Simulation summary

When C substituting for O in c-indium oxide (q = -1, S = 1/2, n_def = 1 × 10²⁰ cm⁻³, no scattering by free electrons or holes) is calculated with PBEsol (partly with r2SCAN force constants) + T-matrix and Boltzmann transport (remark: the same calculation in r2SCAN missed its lab check on dopants that give free carriers; leaves out scattering by the defect's spin or reorientation; the change in the bonds probably reaches beyond the atoms calculated), the average phonon-defect scattering rate at 0.5 THz due to the mass difference only is 2e-05 ns⁻¹, the average phonon-defect scattering rate at 1 THz due to the mass difference only is 0.00031 ns⁻¹, the average phonon-defect scattering rate at 1.5 THz due to the mass difference only is 0.0015 ns⁻¹, the average phonon-defect scattering rate at 2 THz due to the mass difference only is 0.0046 ns⁻¹, the average phonon-defect scattering rate at 3 THz due to the mass difference only is 0.015 ns⁻¹ and the average phonon-defect scattering rate at 4 THz due to the mass difference only is 0.018 ns⁻¹.
We ran PBEsol (partly with r2SCAN force constants) + T-matrix and Boltzmann transport on B substituting for N in wurtzite aluminum nitride [P6₃mc] (q = +4, B relaxed into a vacancy–B_i-like complex, phonon–electron scattering omitted, n_def = 1 × 10^20 cm^-3) (remark: the same calculation in r2SCAN missed its lab check on dopants that give free carriers) and found that its average phonon-defect scattering rate at 2 THz due to the mass difference only is 0.0018 ns⁻¹, its average phonon-defect scattering rate at 3 THz due to the mass difference only is 0.0089 ns⁻¹, its average phonon-defect scattering rate at 4 THz due to the mass difference only is 0.028 ns⁻¹, its average phonon-defect scattering rate at 6 THz due to the mass difference only is 0.16 ns⁻¹, its average phonon-defect scattering rate at 8 THz due to the mass difference only is 0.62 ns⁻¹ and its average phonon-defect scattering rate at 12 THz due to the mass difference only is 0.40 ns⁻¹.
We ran r2SCAN + T-matrix and Boltzmann transport on Ta substituting for C in 4H-silicon carbide (4H structure, tantalum relaxes away from the quasi-cubic carbon site, net charge +1, 1 × 10^20 defects/cm^3, ignoring scattering by free carriers) (remark: this method missed its lab check on dopants that give free carriers) and found that its average phonon-defect scattering rate at 2 THz due to the mass difference only is 4.1 ns⁻¹, its average phonon-defect scattering rate at 3 THz due to the mass difference only is 49 ns⁻¹, its average phonon-defect scattering rate at 4 THz due to the mass difference only is 670 ns⁻¹, its average phonon-defect scattering rate at 6 THz due to the mass difference only is 150 ns⁻¹, its average phonon-defect scattering rate at 8 THz due to the mass difference only is 64 ns⁻¹ and its average phonon-defect scattering rate at 12 THz due to the mass difference only is 80 ns⁻¹.
We ran HSE06 (partly with r2SCAN force constants) + T-matrix and Boltzmann transport on Fe substituting for Ga in zinc-blende gallium arsenide [F4̄3m] (neutral defect with 5 unpaired electrons, concentration 1 × 10²⁰ cm⁻³) (remark: the same calculation in r2SCAN missed its lab check; leaves out scattering by the defect's spin or reorientation; the change in the bonds probably reaches beyond the atoms calculated) and found that its average phonon-defect scattering rate at 0.5 THz due to the mass difference only is 0.00041 ns⁻¹, its average phonon-defect scattering rate at 1 THz due to the mass difference only is 0.0079 ns⁻¹, its average phonon-defect scattering rate at 1.5 THz due to the mass difference only is 0.057 ns⁻¹, its average phonon-defect scattering rate at 2 THz due to the mass difference only is 0.43 ns⁻¹, its average phonon-defect scattering rate at 3 THz due to the mass difference only is 2.1 ns⁻¹ and its average phonon-defect scattering rate at 4 THz due to the mass difference only is 0.32 ns⁻¹.
When a substitutional Sn dopant in c-silicon (with 1 × 10²⁰ cm⁻³ of charge-neutral defects) is calculated with r2SCAN + T-matrix and Boltzmann transport (remark: this method missed its lab check), the average phonon-defect scattering rate at 1 THz due to the mass difference only is 0.33 ns⁻¹, the average phonon-defect scattering rate at 1.5 THz due to the mass difference only is 2.2 ns⁻¹, the average phonon-defect scattering rate at 2 THz due to the mass difference only is 12 ns⁻¹, the average phonon-defect scattering rate at 3 THz due to the mass difference only is 310 ns⁻¹, the average phonon-defect scattering rate at 4 THz due to the mass difference only is 90 ns⁻¹ and the average phonon-defect scattering rate at 6 THz due to the mass difference only is 61 ns⁻¹.
We ran PBEsol (partly with r2SCAN force constants) + T-matrix and Boltzmann transport on Mo substituting for B in cubic boron arsenide (defects of charge -1 at 1 × 10²⁰ cm⁻³, no scattering by free electrons or holes) (remark: the same calculation in r2SCAN missed its lab check on dopants that give free carriers; from a small supercell, whose images affect the defect strongly) and found that its average phonon-defect scattering rate at 1.5 THz due to the mass difference only is 0.40 ns⁻¹, its average phonon-defect scattering rate at 2 THz due to the mass difference only is 1.6 ns⁻¹, its average phonon-defect scattering rate at 3 THz due to the mass difference only is 20 ns⁻¹, its average phonon-defect scattering rate at 4 THz due to the mass difference only is 82 ns⁻¹, its average phonon-defect scattering rate at 6 THz due to the mass difference only is 26 ns⁻¹ and its average phonon-defect scattering rate at 8 THz due to the mass difference only is 26 ns⁻¹.
We ran r2SCAN + T-matrix and Boltzmann transport on S on O's site in wurtzite ZnO [P63mc] (neutral, 1e20 defects/cm³) (remark: this method missed its lab check) and found that its average phonon-defect scattering rate at 1.5 THz due to the mass difference only is 0.051 ns⁻¹, its average phonon-defect scattering rate at 2 THz due to the mass difference only is 0.17 ns⁻¹, its average phonon-defect scattering rate at 3 THz due to the mass difference only is 1.3 ns⁻¹ and its average phonon-defect scattering rate at 4 THz due to the mass difference only is 0.98 ns⁻¹.
When a substitutional Nb dopant in cubic diamond (carbon) (q = +1, Nb relaxed off-site, no electron–phonon scattering, defect density 1e20 cm⁻³) is calculated with PBEsol (partly with r2SCAN force constants) + T-matrix and Boltzmann transport (remark: the same calculation in r2SCAN missed its lab check on dopants that give free carriers; from a small supercell, whose images affect the defect strongly), the average phonon-defect scattering rate at 4 THz due to the mass difference only is 3.3 ns⁻¹, the average phonon-defect scattering rate at 6 THz due to the mass difference only is 39 ns⁻¹, the average phonon-defect scattering rate at 8 THz due to the mass difference only is 580 ns⁻¹, the average phonon-defect scattering rate at 12 THz due to the mass difference only is 130 ns⁻¹, the average phonon-defect scattering rate at 16 THz due to the mass difference only is 64 ns⁻¹ and the average phonon-defect scattering rate at 24 THz due to the mass difference only is 79 ns⁻¹.